Simulation summary

| Formula | System | Functional | Result |
|---|---|---|---|
| gaseous PbF2 | - | PBE0-D3(BJ) | central-atom-to-ligand Pb-F distance 2.036 Å; intrinsic atomic orbital (IAO) charge of the central Pb atom 1.24 e; Bader charge of the central Pb atom 1.44 e |
| gaseous PbF3⁺ | singlet, cation of: lead trifluoride | ωB97X-D3(BJ) | central atom–ligand distance d(Pb–F) 1.929 Å; F–Pb–F angle 120 ° |